Relaxed structures from a DFT study of OH adsorbed on bare diamond(100), with symmetric dimers (2×1)

They can include metastable forms and reference structures, such as a clean host or a free molecule. Learned potentials proposed many of the starting structures, and made any amorphous part.

A slab (C128H17O, net moment 1 μB), relaxed in r2SCAN+rVV10 with the first 64 atoms held:
146
Lattice="10.0616 0 0 0 10.0616 0 0 0 24" pbc="T T F"
H 0.001 0.067 5
H 2.516 0.067 5
H 5.032 0.066 5
H 7.547 0.067 5
H 0.001 2.549 5.038
H 2.516 2.549 5.038
H 5.032 2.549 5.038
H 7.547 2.549 5.038
H 0 5.096 5.001
H 2.516 5.096 5.001
H 5.031 5.096 5.001
H 7.546 5.096 5.001
H 0 7.579 5.038
H 2.516 7.579 5.038
H 5.031 7.579 5.038
H 7.546 7.579 5.038
C 0.001 0.481 6.013
C 2.516 0.481 6.013
C 5.032 0.481 6.013
C 7.547 0.481 6.013
C 0.001 2.103 6.038
C 2.516 2.103 6.038
C 5.032 2.103 6.038
C 7.547 2.103 6.038
C 0.001 5.511 6.014
C 2.516 5.511 6.014
C 5.031 5.511 6.014
C 7.547 5.511 6.014
C 0 7.133 6.038
C 2.516 7.133 6.038
C 5.031 7.133 6.038
C 7.547 7.133 6.038
C 1.258 0.115 6.818
C 3.774 0.115 6.818
C 6.289 0.115 6.818
C 8.805 0.115 6.818
C 1.258 5.146 6.818
C 3.774 5.146 6.818
C 6.289 5.146 6.818
C 8.804 5.146 6.818
C 1.258 2.451 6.853
C 3.774 2.451 6.853
C 6.289 2.451 6.853
C 8.805 2.451 6.853
C 1.258 7.481 6.852
C 3.774 7.481 6.853
C 6.289 7.481 6.853
C 8.804 7.481 6.853
C 1.258 3.819 7.641
C 3.774 3.819 7.641
C 6.289 3.819 7.641
C 8.804 3.819 7.641
C 1.258 8.85 7.641
C 3.774 8.85 7.641
C 6.289 8.85 7.641
C 8.804 8.85 7.641
C 1.258 1.255 7.83
C 3.774 1.255 7.829
C 6.289 1.255 7.83
C 8.805 1.255 7.829
C 1.258 6.286 7.829
C 3.774 6.286 7.83
C 6.289 6.286 7.83
C 8.804 6.286 7.83
C 0.001 3.82 8.565
C 2.516 3.82 8.565
C 5.031 3.82 8.565
C 7.547 3.819 8.564
C 2.516 8.851 8.564
C 5.034 8.851 8.569
C 7.547 8.851 8.564
C 10.059 8.85 8.57
C 0.001 1.258 8.681
C 2.516 1.258 8.681
C 5.031 1.258 8.68
C 7.547 1.258 8.679
C 2.516 6.289 8.68
C 5.033 6.29 8.684
C 7.547 6.288 8.68
C 10.06 6.29 8.685
C 0.001 2.563 9.44
C 2.516 2.564 9.44
C 5.031 2.563 9.439
C 7.547 2.563 9.439
C 2.516 7.595 9.437
C 7.547 7.593 9.44
C 5.039 7.594 9.452
C 10.054 7.593 9.453
C 0 0.015 9.597
C 2.516 0.013 9.598
C 5.032 0.015 9.596
C 7.547 0.016 9.593
C 0 5.043 9.596
C 2.516 5.045 9.598
C 5.031 5.043 9.596
C 7.547 5.042 9.594
C 1.258 2.566 10.278
C 3.774 2.566 10.277
C 6.289 2.565 10.277
C 8.805 2.565 10.277
C 1.259 7.597 10.277
C 3.773 7.599 10.277
C 6.312 7.602 10.293
C 8.782 7.6 10.298
C 1.257 0.013 10.538
C 3.774 0.014 10.538
C 6.29 0.015 10.531
C 8.803 0.014 10.533
C 1.258 5.045 10.538
C 3.774 5.044 10.538
C 6.289 5.04 10.531
C 8.805 5.04 10.532
C 1.258 1.374 11.326
C 3.774 1.374 11.325
C 6.29 1.373 11.325
C 8.804 1.373 11.325
C 6.289 3.709 11.347
C 8.805 3.709 11.347
C 1.257 6.408 11.322
C 3.774 6.407 11.324
C 6.306 6.391 11.328
C 8.79 6.391 11.331
C 1.255 8.741 11.348
C 3.775 8.741 11.349
C 6.304 8.742 11.334
C 8.791 8.743 11.341
C 1.258 3.711 11.35
C 3.774 3.711 11.35
C 0 1.839 12.013
C 2.516 1.839 12.013
C 5.032 1.838 12.013
C 7.547 1.842 12.008
C 0 3.235 12.029
C 2.516 3.234 12.028
C 5.032 3.235 12.028
C 7.547 3.237 12.029
C 2.515 6.872 12.016
C 5.039 6.881 11.991
C 10.056 6.873 12.004
C 2.515 8.266 12.03
C 5.041 8.263 12.02
C 10.053 8.261 12.019
C 7.547 6.784 12.055
C 7.549 8.375 12.159
O 7.609 8.953 13.427
H 6.784 8.753 13.887

A slab (C128H17O, net moment 1 μB), relaxed in r2SCAN+rVV10 with the first 64 atoms held:
146
Lattice="10.0616 0 0 0 10.0616 0 0 0 24" pbc="T T F"
H 0.001 0.067 5
H 2.516 0.067 5
H 5.032 0.066 5
H 7.547 0.067 5
H 0.001 2.549 5.038
H 2.516 2.549 5.038
H 5.032 2.549 5.038
H 7.547 2.549 5.038
H 0 5.096 5.001
H 2.516 5.096 5.001
H 5.031 5.096 5.001
H 7.546 5.096 5.001
H 0 7.579 5.038
H 2.516 7.579 5.038
H 5.031 7.579 5.038
H 7.546 7.579 5.038
C 0.001 0.481 6.013
C 2.516 0.481 6.013
C 5.032 0.481 6.013
C 7.547 0.481 6.013
C 0.001 2.103 6.038
C 2.516 2.103 6.038
C 5.032 2.103 6.038
C 7.547 2.103 6.038
C 0.001 5.511 6.014
C 2.516 5.511 6.014
C 5.031 5.511 6.014
C 7.547 5.511 6.014
C 0 7.133 6.038
C 2.516 7.133 6.038
C 5.031 7.133 6.038
C 7.547 7.133 6.038
C 1.258 0.115 6.818
C 3.774 0.115 6.818
C 6.289 0.115 6.818
C 8.805 0.115 6.818
C 1.258 5.146 6.818
C 3.774 5.146 6.818
C 6.289 5.146 6.818
C 8.804 5.146 6.818
C 1.258 2.451 6.853
C 3.774 2.451 6.853
C 6.289 2.451 6.853
C 8.805 2.451 6.853
C 1.258 7.481 6.852
C 3.774 7.481 6.853
C 6.289 7.481 6.853
C 8.804 7.481 6.853
C 1.258 3.819 7.641
C 3.774 3.819 7.641
C 6.289 3.819 7.641
C 8.804 3.819 7.641
C 1.258 8.85 7.641
C 3.774 8.85 7.641
C 6.289 8.85 7.641
C 8.804 8.85 7.641
C 1.258 1.255 7.83
C 3.774 1.255 7.829
C 6.289 1.255 7.83
C 8.805 1.255 7.829
C 1.258 6.286 7.829
C 3.774 6.286 7.83
C 6.289 6.286 7.83
C 8.804 6.286 7.83
C 2.516 3.82 8.564
C 5.035 3.819 8.57
C 7.547 3.82 8.565
C 10.059 3.818 8.57
C 0.001 8.851 8.564
C 2.516 8.851 8.565
C 5.031 8.851 8.564
C 7.547 8.851 8.563
C 2.516 1.258 8.68
C 5.034 1.259 8.684
C 7.547 1.258 8.68
C 10.06 1.259 8.684
C 0.001 6.288 8.68
C 2.516 6.288 8.681
C 5.031 6.288 8.681
C 7.547 6.289 8.68
C 2.516 2.563 9.437
C 7.547 2.564 9.441
C 0.001 7.594 9.439
C 2.516 7.594 9.44
C 5.031 7.594 9.439
C 7.547 7.596 9.439
C 5.039 2.563 9.452
C 10.055 2.562 9.452
C 0.001 0.013 9.595
C 2.516 0.014 9.597
C 5.031 0.013 9.595
C 7.547 0.012 9.592
C 0 5.045 9.597
C 2.516 5.044 9.598
C 5.032 5.045 9.597
C 7.547 5.046 9.595
C 1.259 2.565 10.276
C 3.773 2.565 10.276
C 6.311 2.559 10.297
C 8.782 2.559 10.298
C 1.258 7.597 10.278
C 3.774 7.597 10.278
C 6.289 7.599 10.276
C 8.804 7.599 10.276
C 1.258 0.014 10.537
C 3.774 0.014 10.537
C 6.29 0.015 10.53
C 8.804 0.014 10.53
C 1.258 5.043 10.538
C 3.774 5.043 10.538
C 6.289 5.046 10.533
C 8.804 5.046 10.533
C 1.257 1.376 11.322
C 3.775 1.376 11.322
C 6.301 1.375 11.316
C 8.793 1.374 11.316
C 1.257 3.707 11.346
C 3.775 3.708 11.346
C 1.258 6.404 11.326
C 3.774 6.404 11.326
C 6.289 6.405 11.324
C 8.805 6.406 11.324
C 1.258 8.743 11.349
C 3.773 8.743 11.349
C 6.288 8.743 11.345
C 8.806 8.743 11.346
C 6.304 3.722 11.355
C 8.79 3.721 11.355
C 2.516 1.839 12.014
C 5.039 1.842 12.002
C 10.055 1.842 12.003
C 2.516 3.232 12.03
C 5.037 3.23 12.018
C 10.056 3.229 12.018
C 0 6.871 12.012
C 2.516 6.87 12.013
C 5.032 6.871 12.012
C 7.547 6.875 12.003
C 0.001 8.268 12.028
C 2.516 8.266 12.028
C 5.031 8.268 12.027
C 7.547 8.273 12.034
C 7.547 3.318 12.076
C 7.547 1.736 12.153
H 7.551 0.298 13.461
O 7.548 1.265 13.467
